r2SCAN on HSE06 geometries run on wurtzite aluminium nitride, Co atom occupying an Al lattice site (CoAl), charge -2, spin 1, about C1 symmetry, nucleus: Al with 4 N at 1.81 to 1.92 Å, 3.15 Å from the atom with the most spin finished: aluminum-27 nuclear quadrupole coupling eQV_zz/h = -6.85 MHz, spin-up minus spin-down electron count in the atom's Voronoi cell = -0.001 electrons
r2SCAN on HSE06 geometries run on HfZrO4 in Pc, La on Hf's site next to a vacancy of O, polar orthorhombic phase, Hf and Zr in alternate (001) planes, charge -2, spin 1/2, on the O site with 2 Hf and 1 Zr at a mean 2.11 Å, about C1 symmetry, nucleus: O with 2 Hf at 2.06 to 2.16 Å and 1 Zr at 2.12 Å, 4.78 Å from the atom with the most spin finished: ¹⁷O NQCC = 1.08 MHz, spin-up minus spin-down electron count in the atom's Voronoi cell = 0.026 electrons
r²SCAN run on amorphous In-Zn-O with In:Zn = 1:5, Zn atom (bonded to 4 O; 3.27 Å from the defect) at an O vacancy (charge 0; the missing O was bonded to 4 Zn; nearest metals Zn at 1.7 Å, Zn at 1.8 Å, Zn at 1.9 Å, Zn at 2.1 Å and Zn at 3.2 Å) (remark: not checked against measurements; a learned potential made the glass; it may ionize in a larger cell; with the core hole its sign may differ) finished: initial-state ΔBE(Zn 1s) vs. the Zn mean in the defect-free film = 0.28 eV, initial-state ΔBE(Zn 1s) vs. the same atom without the defect = 0.05 eV
RPBE run on molybdenite (molybdenum(IV) sulfide) in No. 194, Re–N defect pair (ReMo–NS), 2H, expt. lattice constants, q = 0, Cs defect symmetry finished: d(N–Re) at the defect = 2.022 Å
harmonic transition-state theory on RPBE//rev-vdW-DF2 run on Si₂H₆(ads) → SiH₃SiH₂(ads) + H(ads) on Mo(321) at a F precoverage of 10.8 nm⁻², periodic surface cell of 1.11 square nanometres (remark: the saddle is mainly another motion than the bond's breaking) finished: log10 of the reactive sticking probability at 300 °C, assuming no blocking by the layer = -8.8
RPBE//rev-vdW-DF2 run on elementary step NiCl₂(ads) + H(ads) → NiCl(ads) + HCl(ads) on the Al-terminated (10-11) surface of Ni₂Al₃ (remark: the saddle is only one stage's, and another may be higher; DFT didn't follow the whole path) finished: activation barrier with respect to the separately adsorbed reactants = 1.93 eV
r2SCAN+rVV10 run on bare Rh(111) surface, Cl atom (bonded to W) of intact adsorbed WOCl4, areal coverage of 1.01 per square nanometer (remark: partly dissociated, with a bond stretched by over 18%; at best metastable, as a reacted form is lower) finished: d_Cl-W = 2.32 Å, perpendicular height above the outermost heavy atom of the adsorbate-free substrate = 4.4 Å
HSE06 run on rhombohedral barium titanium oxide, Zn atom occupying a Ti lattice site (ZnTi) finished: Zn–O nearest-neighbour bond length for charge +2 = 1.89 Å, off-center distance of the Zn dopant, charge state +2 = 0.32 Å, Zn–O nearest-neighbour bond length for charge +1 = 1.88 Å, off-center distance of the Zn dopant, charge state +1 = 0.57 Å, Zn–O nearest-neighbour bond length for charge 0 = 2.00 Å, off-center distance of the Zn dopant, charge state 0 = 0.31 Å